According to r2SCAN, La4Rh3Zn (space group #25) has a V/N of 24.6 Å³/atom.
At the r2SCAN level, Ag(O2)F (space group #20) shows a V/N of 14.4 Å³/atom.